Relaxed structures from a DFT study of the reaction Si3H8* → SiH3SiH2* + SiH3* on Si-terminated Mo3Si(110) precovered with 5.9 I per nm²

They can include metastable forms and reference structures, such as a clean host or a free molecule. Learned potentials proposed many of the starting structures, and made any amorphous part.

A slab (I8Mo48Si24), relaxed in rev-vdW-DF2 with the first 32 atoms held:
80
Lattice="11.9807 0 0 -3.9936 11.2955 0 0 0 25" pbc="T T F"
Si 5.99 0 6
Si 9.984 1.412 6
Si 1.997 2.824 6
Si 5.99 4.236 6
Si -1.997 5.648 6
Si 1.997 7.06 6
Si 5.99 8.472 6
Si -1.997 9.884 6
Mo 0.499 0.706 6.865
Mo 3.494 0.706 6.865
Mo -0.499 3.53 6.865
Mo 8.486 3.53 6.865
Mo 4.493 6.354 6.865
Mo 7.488 6.354 6.865
Mo 0.499 9.178 6.865
Mo 3.494 9.178 6.865
Mo 7.987 0.706 7.729
Mo 5.99 2.118 7.729
Mo 3.994 3.53 7.729
Mo 1.997 4.942 7.729
Mo 0 6.354 7.729
Mo -1.997 7.766 7.729
Mo 7.987 9.178 7.729
Mo 5.99 10.589 7.729
Mo 1.498 2.118 8.594
Mo 10.483 2.118 8.594
Mo 6.489 4.942 8.594
Mo 9.485 4.942 8.594
Mo 2.496 7.766 8.594
Mo 5.491 7.766 8.594
Mo -1.498 10.589 8.594
Mo 1.498 10.589 8.594
Si 3.995 1.414 9.435
Si 7.988 2.819 9.438
Si -0.009 4.242 9.445
Si 3.982 5.657 9.439
Si 7.998 7.051 9.439
Si 0.01 8.465 9.445
Si 3.993 9.888 9.438
Si 7.986 11.293 9.435
Mo 9.421 0.636 10.314
Mo 6.553 0.777 10.314
Mo 5.432 3.442 10.311
Mo 2.543 3.625 10.318
Mo -2.542 9.082 10.318
Mo 6.548 9.266 10.311
Mo 1.41 6.261 10.361
Mo -1.409 6.447 10.36
Mo 1.997 0.706 11.092
Mo 0.001 2.117 11.136
Mo 9.978 3.527 11.143
Mo 7.973 4.927 11.104
Mo 5.99 6.353 11.131
Mo 4.008 7.78 11.104
Mo 2.002 9.181 11.143
Mo -0.002 10.59 11.137
Mo 4.399 1.941 12.108
Mo 3.654 5.079 12.108
Mo 8.326 7.63 12.108
Mo 7.582 10.767 12.109
Mo 7.617 2.265 12.166
Mo 4.363 10.443 12.167
Mo 0.318 4.698 12.257
Mo -0.319 8.009 12.257
Si 6.049 0.086 12.68
Si 9.925 1.326 12.681
Si 2.025 2.842 12.681
Si 5.962 4.175 12.69
Si 9.972 5.67 12.685
Si 2.009 7.039 12.685
Si 6.019 8.534 12.688
Si -2.026 9.864 12.681
I 3.411 2.023 14.81
I 3.33 6.066 14.763
I 8.647 6.642 14.763
I -3.413 10.685 14.811
I 7.272 3.025 14.899
I 4.706 9.685 14.899
I -0.032 4.295 14.985
I 0.026 8.414 14.985
